We ran r2SCAN on NaAlGe2O6 (C2/c, monoclinic) and found that its electron effective mass at 8° from the c axis is 0.39 mₑ, its effective electron mass at 8° to the a* axis is 0.45 mₑ and its electron effective mass along [010] is 0.47 mₑ.
When Sr2LaGaSe5 (strontium lanthanum gallium selenide) (Cmc21, orthorhombic) is calculated with r2SCAN+rVV10 shifted to the HSE06 gap, the long-wavelength refractive index is 2.47, the electronic dielectric constant is 6.10, the 589 nm refractive index is 2.72, the Δn (long-wavelength limit) is 0.075, the birefringence (λ = 589 nm) is 0.182 and the threshold energy for direct absorption of 1 per micrometer is 2.08 eV.
We ran r2SCAN on AgZn2WO6 (silver zinc tungsten oxide) (P1, triclinic) and found that its maximum spin moment within an atomic sphere is 0.43 μB.
We ran r2SCAN on NbPd4Au2 (P1) and found that its PDOS(E_F) of niobium 4d orbitals per eV per atom of Nb is 1.23, its PDOS(E_F) of palladium 4d orbitals per eV per atom of Pd is 0.34 and its PDOS(E_F) of gold 5d orbitals per eV per atom of Au is 0.12.
We ran r2SCAN on Li8P2Se (Immm, orthorhombic) and found that its Li–Li nearest-neighbor distance is 2.46 Å, its shortest Li–P bond length is 2.52 Å and its shortest Li–Se bond length is 2.57 Å.
When Ag2CuIn (I-4m2) is calculated with r2SCAN, the average Bader volume of Ag is 17.8 Å^3, the average Bader volume of Cu is 14.2 Å^3 and the average Bader volume of In is 17.8 Å^3.
When rock-salt CsI is calculated with r2SCAN+rVV10, the electron band mass is 0.36 mₑ. In experiments on CsI (CsCl type, Pm-3m), the electron mass is 0.42 m_e (band mass, not polaron mass).
When BaCuP (barium copper phosphide) (P63/mmc, hexagonal) is calculated with HSE06, the calculated band gap E_g is 0.30 eV.
We ran r2SCAN+rVV10 on K2NaNbSe4 (I-42m) and found that its m_h (∥ ab) is 0.79 mₑ and its hole mass parallel to the c-axis is 1.8 mₑ.
When La3Au9In2 intermetallic (Immm, orthorhombic) is calculated with r2SCAN, the Au–Au nearest-neighbor distance is 2.71 Å, the shortest Au–In bond length is 2.78 Å and the shortest La–Au bond length is 3.24 Å.
We ran r2SCAN on SrNiP2 (strontium nickel phosphide) (Cmcm, orthorhombic) and found that its imaginary part of the interband dielectric function at 0.5 eV is 75, its imaginary part of the interband dielectric function at 0.75 eV is 39, its imaginary part of the interband dielectric function at 1 eV is 20, its imaginary part of the interband dielectric function at 1.25 eV is 14, its imaginary part of the interband dielectric function at 1.5 eV is 12 and its imaginary part of the interband dielectric function at 2 eV is 11.
When PbGa2I6 (lead gallium iodide) (R3, rhombohedral) is calculated with r2SCAN+SOC, the spin-splitting energy ΔE (VB) is 0.00 meV, the spin-splitting parameter α of the valence band is 0.06 eV Å and the CB spin splitting is 260 meV.
We ran r2SCAN on Sc2Al3 intermetallic (Fdd2, orthorhombic) and found that its average Bader volume of Sc is 12.7 Å^3 and its average Bader volume of Al is 23.5 Å^3.
When Rb4KCuSb2 (rubidium potassium copper antimonide) (R-3m, rhombohedral) is calculated with r2SCAN+rVV10, the VB1–VB2 splitting is 0.01 eV.
We ran r2SCAN on TiMnPt6 intermetallic (P4/mmm, tetragonal) and found that its C11 is 344 GPa, its C12 is 188 GPa, its C13 is 191 GPa, its C33 is 343 GPa, its C44 is 126 GPa and its C66 is 122 GPa.
When Ni3Pt4Zn2 intermetallic (C2/m, monoclinic) is calculated with r2SCAN, the ρλ product along the least favorable axis is 15.5 ×10⁻¹⁶ Ω m² and the current spin polarization is 64 %.
When Na2InNpCl8 (P-1) is calculated with r2SCAN+rVV10, the electron effective mass at 5° from the c axis is 0.46 mₑ, the electron effective mass m_e* at 7° to [110] is 0.72 mₑ and the electron effective mass m_e* at 2° to [1−10] is 1.7 mₑ.
We ran r2SCAN+rVV10 shifted to the HSE06 gap on Rb2SrCl6 (rubidium strontium chloride) (C2/m, monoclinic) and found that its threshold energy for direct absorption of 1 per micrometer is 4.22 eV, its calculated offset of the absorption onset above the band gap is 0.01 eV, its threshold energy for direct absorption of 10 per micrometer is 4.26 eV, its 589 nm absorption coefficient due to k-conserving transitions is 0.00 per μm and its maximum theoretical PV efficiency for a 0.5-micrometer-thick absorber (direct absorption only) is 0.0 %.
We ran r2SCAN on PdPtCuGa intermetallic (Pmmm, orthorhombic) and found that its heat of formation is -0.50 eV atom⁻¹.
We ran r2SCAN on YCo6Si6 (yttrium cobalt silicide) (P6/mmm, hexagonal) and found that its L* (CIELAB colour) is 66, its a* value is 11, its CIE b* is -13 and its C* value in CIELAB color space is 17.
We ran r2SCAN+rVV10 on In12Sn2Bi7 intermetallic (P-6, hexagonal) and found that its mean Bader charge on indium atoms is 0.09 e, its mean Bader charge on tin atoms is 0.14 e and its mean Bader charge on bismuth atoms is -0.20 e.
When Mg2Pd3Pt (Cmmm) is calculated with r2SCAN, the Drude plasma energy ħΩ_p is 5.08 eV, the v_F,rms is 6.02 ×10⁵ m/s, the λ × ρ_0 is 12.7 ×10⁻¹⁶ Ω m², the minimum plasma frequency is 4.26 eV, the largest intraband plasma frequency is 5.81 eV and the product of bulk resistivity and mean free path (ρ_0λ) along the optimal axis is 10.4 ×10⁻¹⁶ Ω m².
When VNiGa (I4mm) is calculated with r2SCAN, the Drude plasma energy ħΩ_p is 3.45 eV, the v_F,rms is 2.78 ×10⁵ m/s, the λ × ρ_0 is 13.5 ×10⁻¹⁶ Ω m², the minimum plasma frequency is 3.40 eV, the largest intraband plasma frequency is 3.47 eV and the product of bulk resistivity and mean free path (ρ_0λ) along the optimal axis is 11.8 ×10⁻¹⁶ Ω m².
We ran r2SCAN on Y3AgZn intermetallic (Cmcm, orthorhombic) and found that its ρλ product along the least favorable axis is 39.0 ×10⁻¹⁶ Ω m².